Calculated properties

reaction AlH(hfac)* → Al(hfac)* + H* on Al/Cu-terminated η2-CuAl(001) (axes b < c < a), hfac: hexafluoroacetylacetonate by rev-vdW-DF2 => Al-H distance in the transition state (breaking bond) 2.55 Å, magnitude of the transition state's imaginary frequency (rigid slab) 474 cm-1, net Bader charge on the adsorbate in the transition state -1.69 e, zero-point correction to the forward barrier -0.07 eV